bare, unpassivated amorphous Al2O3, surface Al atom (bonded to 3 O, and to N of the adsorbate; 0.2 Å below the adsorbate-free surface's top heavy atom) beside intact adsorbed aniline, adsorbed at an areal density of 0.90/nm² by HSE06 ΔSCF on r2SCAN+rVV10 geometries (remark: one small patch, and a learned potential made the glass; its calibration, in a metal, may not carry over) -> Al 2p3/2 core ionization energy (relative to the vacuum level of the surface with no adsorbate, calibrated using one experimental peak) 79.29 eV
a single Cu adatom on two layers of pseudomorphic Co on Rh(111) by PBEsol (remark: not checked against measurements; the adatom is metastable, as it's lower once it enters or rearranges the surface; the added element's arrangement is assumed) -> lowest hopping diffusion barrier 0.080 eV